Calculated properties

HSE predicts that ZnCd2Se3 (P3m1) (-2% uniaxial strain along [0001]) has an atomic volume of 26.8 Å³/atom.
HSE predicts that RhCu (P4mm) has an atomic volume of 12.9 Å³/atom.
GGA-PBEsol predicts that trigonal Ga3PSb2 (P3m1, trigonal) (at 1 GPa) has an atomic volume of 25.2 Å³/atom.
r2SCAN+D3(BJ) predicts that monoclinic CsRbLi2SnSe4 (P2, monoclinic) has an atomic volume of 30.0 Å³/atom.
r²SCAN gives orthorhombic Cu2CdPbS2Se2 (Fmm2, orthorhombic) an atomic volume of 23.7 Å³/atom.
SOGGA11 predicts that W2SiP (P4mm) has an atomic volume of 14.4 Å³/atom.
r2SCAN+D3(BJ)-ATM+SOC predicts that cubic argon (Ar) (Pm-3n, cubic) has an atomic volume of 39.8 Å³/atom.
BEEF-vdW predicts that SnGe5N8 (F-43m) (+0.8% biaxial strain in the (001) plane) has an atomic volume of 11.0 Å³/atom.